Q: What does G₀W₀@r2SCAN (with r2SCAN's spin-orbit coupling added) give for Mg3Nb2O8 (space group Cmce)?
A: The calculated minimum direct band gap (G0W0+SOC) is 7.29 eV and the lowest direct bandgap relative to the fundamental bandgap (one-shot GW with spin-orbit interaction) is 0.06 eV.